Simulation summary

We ran DFT-HSE06 on a Ge vacancy near the HfO₂/Ge(001) interface (site coordinated to 4 Ge in the Ge layer, 3.2 Å below its upper (001) interface with HfO₂ (interface 1)) (remark: one site in one model; a metastable level; includes a wider rearrangement of the stack; not converged with the cell's size; this method missed its lab check; includes rebonding) and found that its vertical (Franck–Condon) transition level from charge state 0 to -1, above EV of Ge is 0.65 eV, its E_rel (q: 0 → -1, after the vertical transition) is 0.27 eV, its vertical (Franck–Condon) transition level from charge state -1 to 0, above EV of Ge is 0.38 eV, its E_rel (q: -1 → 0, after the vertical transition) is 0.00 eV and its ΔQ between the relaxed geometries of charge states 0 and -1 is 40.7 amu^½ Å.
We ran DFT-HSE06 on interstitial H near the interface of pseudomorphic Ge on Si(001) (4.1 Å into the Si from interface 1, bonded to 2 Si at charge +1, bonded to 1 Si at charge -1) (remark: one site in one model; one charge is only metastable; its depth differs with its charge; this method missed its lab check; includes rebonding) and found that its vertical (Franck–Condon) transition level from charge state 0 to +1, above EV of Ge is -0.08 eV, its E_rel (q: 0 → +1, after the vertical transition) is 0.06 eV and its ΔQ between the relaxed geometries of charge states +1 and 0 is 6.2 amu^½ Å.